DFT results

- Li4Zn3 in I4/mmm: PBEsol average DOS within approximately ±0.2 eV of the Fermi level 0.335 states/eV per atom
- Cr1 Ni1 W1 in Imma, no. 74, +2% (010) biaxial strain: PBEsol average DOS within approximately ±0.2 eV of the Fermi level 1.152 states/eV per atom, strain energy 12.82 meV per atom, mean in-plane stress (negative in compression) 8.139 GPa
- Fe1 Mn1 in Pmma, no. 51: HSE12 average DOS within approximately ±0.2 eV of the Fermi level 0.633 states/eV per atom, average vF 5.171 10⁵ m/s
- Al1 Bi1 H6 in Fm-3m, no. 225: r2SCAN+D3(BJ) average DOS within approximately ±0.2 eV of the Fermi level 0.070 states/eV per atom
- V2IrRh in Cmmm, +3.6% shear strain between [100] and [001]: HSE06 average DOS within approximately ±0.2 eV of the Fermi level 0.227 states/eV per atom
- Ir2 Ru1 Si2 in P-3m1, no. 164: TM average DOS within approximately ±0.2 eV of the Fermi level 0.540 states/eV per atom
- Hf4 Ru5 Zn1 in P4/mmm, no. 123: optB88-vdW average DOS within approximately ±0.2 eV of the Fermi level 0.338 states/eV per atom
- Y2RePt3Si4 in P-4m2, +1.5% biaxial strain in the (001) plane: v2-sregTM average DOS within approximately ±0.2 eV of the Fermi level 0.366 states/eV per atom
- ZrGe (zirconium monogermanide) in P63/mmc, no. 194, starting from the NiAs-type structure: r2SCAN average DOS within approximately ±0.2 eV of the Fermi level 0.340 states/eV per atom, average vF 4.642 10⁵ m/s, energy relative to the Pnma phase 197.8 meV per atom
- Hf2 S5 Ta1 Te1 in P3m1, no. 156, +1.6% (0001) biaxial strain: r2SCAN+D3(BJ) average DOS within approximately ±0.2 eV of the Fermi level 0.363 states/eV per atom, mean in-plane stress (negative in compression) 2.218 GPa
- B2 TiIr, 12 GPa: AM05 average DOS within approximately ±0.2 eV of the Fermi level 1.642 states/eV per atom
- La1 O6 Ru1 Sr2 in P4/mmm, no. 123, at the lattice parameters of Sr2ScRuO6: r2SCAN average DOS within approximately ±0.2 eV of the Fermi level 0.653 states/eV per atom
- Hg1 Se1 Si1 in P3m1, no. 156, 1 GPa: r2SCAN average DOS within approximately ±0.2 eV of the Fermi level 0.265 states/eV per atom, average vF 7.267 10⁵ m/s
- LuAuPd4 in F-43m: rev-vdW-DF2+U+SOC average DOS within approximately ±0.2 eV of the Fermi level 0.606 states/eV per atom
- CrCo2Te4 in C2/m: PBEsol+SOC average DOS within approximately ±0.2 eV of the Fermi level 0.760 states/eV per atom, maximum spin magnetic moment on a single atom 2.660 μB, max. abs. orbital moment on a single atom 0.026 μB
- Ta5W3 in P4/mmm, -0.8% uniaxial strain along [001]: PBEsol average DOS within approximately ±0.2 eV of the Fermi level 0.895 states/eV per atom, strain energy 0.696 meV per atom, σ_uniaxial (tensile > 0) -1.773 GPa
- Pd1 Sn3 in Pmmn, no. 59, +0.5% (001) biaxial strain: r2SCAN (remark: doubtful: the k-mesh, or the interpolation on it, may be too coarse) average DOS within approximately ±0.2 eV of the Fermi level 0.444 states/eV per atom
- Pd1 Si2 Zr2 in C2/m, no. 12: r2SCAN+rVV10 average DOS within approximately ±0.2 eV of the Fermi level 0.411 states/eV per atom
- Cu6 In1 La2 in P-3m1, no. 164, at the lattice parameters of La2Cu6Al: PBEsol average DOS within approximately ±0.2 eV of the Fermi level 0.524 states/eV per atom
- Co3 Nb1 in I4/mmm, no. 139: PBEsol average DOS within approximately ±0.2 eV of the Fermi level 1.126 states/eV per atom, average vF 2.414 10⁵ m/s, DOS spin polarization near EF -26.94 %, maximum spin magnetic moment on a single atom 0.864 μB, magnetocrystalline anisotropy K per atom (K > 0 for an easy axis) 0.037 meV per atom, MCA energy density (+ easy axis, − easy plane) 0.505 MJ/m³
- Al4 Ir3 Pt1 in P2/m, no. 10: HSE06 average DOS within approximately ±0.2 eV of the Fermi level 0.255 states/eV per atom
- Cd1 N2 Si1 in P-6m2, no. 187: rev-vdW-DF2 average DOS within approximately ±0.2 eV of the Fermi level 0.527 states/eV per atom, average vF 3.468 10⁵ m/s
- LaIrZn in P-62m: optB88-vdW average DOS within approximately ±0.2 eV of the Fermi level 0.470 states/eV per atom
- Hf3 S4 Te2 in P3m1, no. 156: v2-sregTM average DOS within approximately ±0.2 eV of the Fermi level 0.228 states/eV per atom
- Hf3VNi4 in P4/mmm: r2SCAN average DOS within approximately ±0.2 eV of the Fermi level 0.794 states/eV per atom, DOS spin polarization near EF -0.74 %, maximum spin magnetic moment on a single atom 1.695 μB
- Sr2MnReO6 in Fm-3m, at 4 GPa: PBEsol (remark: doubtful) average DOS within approximately ±0.2 eV of the Fermi level 0.324 states/eV per atom, DOS spin polarization near EF -7.14 %, maximum spin magnetic moment on a single atom 2.681 μB
- Al3 Ni1 Pt1 Rh1 in P4mm, no. 99, -2.4% uniaxial deformation along [110]: LDA average DOS within approximately ±0.2 eV of the Fermi level 0.328 states/eV per atom
- Cu1 Ni3 Pt4 in P4/mmm, no. 123: vdW-DF-cx average DOS within approximately ±0.2 eV of the Fermi level 1.360 states/eV per atom, DOS spin polarization near EF -42.43 %, maximum spin magnetic moment on a single atom 0.721 μB
- Ir2PbB2 in I4/mmm: SCAN (remark: doubtful) average DOS within approximately ±0.2 eV of the Fermi level 0.449 states/eV per atom
- NiAl (nickel monoaluminide) in P213, no. 198: r2SCAN average DOS within approximately ±0.2 eV of the Fermi level 0.331 states/eV per atom, single-crystal elastic constant C11 313.6 GPa, single-crystal elastic constant C12 98.41 GPa, single-crystal elastic constant C44 83.56 GPa
- Fe3 Ta2 V1 in R-3m, no. 166, +1.5% (0001) biaxial strain: LDA average DOS within approximately ±0.2 eV of the Fermi level 1.347 states/eV per atom, maximum spin magnetic moment on a single atom 0.000 μB
- Ge1 Si1 Ti1 in Fdd2, no. 43, +2% uniaxial deformation along [100]: PBEsol average DOS within approximately ±0.2 eV of the Fermi level 0.357 states/eV per atom, σ_uniaxial (tensile > 0) 4.830 GPa